Within DFT (r2SCAN), monoclinic AcIrF7 [P21] is found to have a hole effective mass along [010] of 8.6 m_0.
Within r²SCAN+rVV10, CsMgInCl6 [P312] is found to have a valence-band hole effective mass within the ab plane of 4.4 m_0.
Within DFT (r2SCAN), tetragonal SrCaSi [P4/nmm] is found to have a valence-band hole effective mass within the ab plane of 1.5 m_0 and a c-axis hole effective mass of 2.4 m_0.
monoclinic C8H4BrN2OTl [P21/c] was studied in r²SCAN+rVV10, where its hole effective mass along [010] equals 14 m_0.
Within r²SCAN+rVV10, orthorhombic Ba2CdAs2 [Cmc21] is found to have a m*_h,a of 0.24 m_0, a hole effective mass along [010] of 0.75 m_0 and a c-axis hole effective mass of 1.2 m_0.
monoclinic In2NpBr6 [P21/c] was studied in r²SCAN+rVV10, where its effective mass of holes at 4° to the ab-plane normal equals 0.82 m_0, its m_h at 4° to [100] equals 2.1 m_0 and its hole effective mass along [010] equals 4.3 m_0.
monoclinic FeAs4 [C2/m] was studied in DFT (r2SCAN), where its hole effective mass along [010] equals 0.098 m_0, its m_h at 18° to [100] equals 0.57 m_0 and its effective mass of holes at 18° to the ab-plane normal equals 3.1 m_0.
Within r²SCAN+U, monoclinic K2NiPd2O6 [C2/m] is found to have a m_h at 7° to [100] of 12 m_0 and a hole effective mass along [010] of 18 m_0.
Within DFT (r2SCAN), monoclinic La2CdRhO6 [P21/c] is found to have an effective mass of holes at 16° to the ab-plane normal of 2.4 m_0, a hole effective mass along [010] of 3.1 m_0 and a m_h at 16° to [100] of 4.6 m_0.
monoclinic GaSnBrCl2 [P21/m] was studied in r²SCAN+rVV10, where its effective mass of holes in a direction inclined at 6° to [10−1] equals 2.0 m_0, its effective mass of holes in a direction inclined at 19° to [101] equals 3.9 m_0 and its hole effective mass along [010] equals 4.4 m_0.
NaPO2F2 [P-1] was studied in DFT (r2SCAN), where its effective mass of holes at 8° to the c-axis equals 18 m_0.
Within r²SCAN+rVV10, monoclinic Rb2RuBr4Cl2 [C2/m] is found to have a hole effective mass along [010] of 1.7 m_0 and an effective mass of holes in a direction inclined at 22° to [101] of 36 m_0.
Within DFT (r2SCAN), perovskite HgTiO3 [R-3c] is found to have a valence-band hole effective mass within the ab plane of 2.4 m_0 and a c-axis hole effective mass of 3.8 m_0.
triclinic C15H13Cl3EuN3O [P-1] was studied in r²SCAN+rVV10, where its effective mass of holes in a direction inclined at 25° to [10−1] equals 1.6 m_0, its effective mass of holes in a direction inclined at 15° to [1−11] equals 4.0 m_0 and its effective mass of holes in a direction inclined at 14° to [111] equals 15 m_0.
monoclinic YRhO3 [C2/c] was studied in DFT (r2SCAN), where its effective mass of holes in a direction inclined at 6° to [101] equals 3.7 m_0, its hole effective mass along [010] equals 4.3 m_0 and its effective mass of holes in a direction inclined at 9° to [10−1] equals 13 m_0.
orthorhombic GaAsO4 [Cmcm] was studied in DFT (r2SCAN), where its m*_h,a equals 0.88 m_0, its c-axis hole effective mass equals 4.1 m_0 and its hole effective mass along [010] equals 9.8 m_0.
monoclinic YZnB5O10 [P21/c] was studied in DFT (r2SCAN), where its hole effective mass along [010] equals 4.8 m_0, its effective mass of holes at 12° to the ab-plane normal equals 13 m_0 and its m_h at 12° to [100] equals 26 m_0.
monoclinic KZn(BH4)Cl2 [P21/m] was studied in DFT (r2SCAN), where its hole effective mass along [010] equals 1.7 m_0.
Tl6O2Se [P31m] was studied in r²SCAN+rVV10, where its valence-band hole effective mass within the ab plane equals 0.49 m_0 and its c-axis hole effective mass equals 0.34 m_0.
Co-Cl boracite (Co3B7O13Cl) [R3c] was studied in r²SCAN+U, where its valence-band hole effective mass within the ab plane equals 9.6 m_0 and its c-axis hole effective mass equals 5.8 m_0.
monoclinic SrCm2F8 [C2/m] was studied in DFT (r2SCAN), where its m_h at 2° to [100] equals 11 m_0.
monoclinic Na3Ho2SbSe6 [C2/m] was studied in r²SCAN+rVV10, where its m_h at 2° to [100] equals 0.64 m_0, its hole effective mass along [010] equals 1.2 m_0 and its effective mass of holes at 2° to the ab-plane normal equals 2.8 m_0.
hexagonal FrKPo2 [P-6m2] was studied in r²SCAN+rVV10, where its valence-band hole effective mass within the ab plane equals 4.1 m_0 and its c-axis hole effective mass equals 0.75 m_0.
K2PdCl4 [P4/mmm] was studied in r²SCAN+rVV10, where its valence-band hole effective mass within the ab plane equals 24 m_0 and its c-axis hole effective mass equals 1.1 m_0.
Within r²SCAN+rVV10, triclinic C14H15Cl2N3Zn [P-1] is found to have an effective mass of holes in a direction inclined at 7° to [101] of 1.8 m_0, a hole effective mass at 25° from the b axis of 8.9 m_0 and an effective mass of holes in a direction inclined at 26° to [110] of 13 m_0.
monoclinic Ca3Cu2Ni(PO4)4 [P21] was studied in r²SCAN+U, where its hole effective mass along [010] equals 1.8 m_0.
Within r²SCAN+rVV10, Tl3LaY2Se6 [C2/m] is found to have a hole effective mass perpendicular to the ab plane of 0.19 m_0, a hole effective mass along [010] of 0.46 m_0 and a m*_h,a of 0.46 m_0.
C10H9N3O4 [P-1] was studied in r²SCAN+rVV10, where its m_h at 8° to [100] equals 9.9 m_0, its effective mass of holes at 9° to the ab-plane normal equals 20 m_0 and its hole effective mass at 13° from the b axis equals 50 m_0.
Within DFT (r2SCAN), LiGeSbO5 [C2/c] is found to have an effective mass of holes in a direction inclined at 4° to [101] of 2.0 m_0, an effective mass of holes in a direction inclined at 12° to [10−1] of 4.0 m_0 and a hole effective mass along [010] of 5.0 m_0.
Within r²SCAN+rVV10, rhombohedral RbNbCl6 [R-3] is found to have a valence-band hole effective mass within the ab plane of 4.5 m_0 and a c-axis hole effective mass of 8.1 m_0.
Within r²SCAN+U, monoclinic MnWO4 [C2/c] is found to have an effective mass of holes in a direction inclined at 21° to [101] of 1.2 m_0, a hole effective mass along [010] of 3.3 m_0 and an effective mass of holes in a direction inclined at 23° to [10−1] of 6.6 m_0.
orthorhombic Ba(H2PO4)2 was studied in DFT (r2SCAN), where its hole effective mass along [010] equals 3.9 m_0, its m*_h,a equals 4.9 m_0 and its c-axis hole effective mass equals 28 m_0.